Task: estimate the r2SCAN on r2SCAN+rVV10 geometries result for a surface Mo atom (bonded to 10 Mo, and to 3 C and Co of the adsorbate; 0.5 Å above the adsorbate-free surface's top heavy atom) beside intact adsorbed dicobalt hexacarbonyl tert-butylacetylene on bare Mo(110) (coverage 0.65 per nm²) (remark: partly dissociated, with a bond stretched by over 18%).
Answer: Bader charge on Mo in the ground state 0.83 e and Mo Bader charge (core-hole state, incl. hole charge) 0.35 e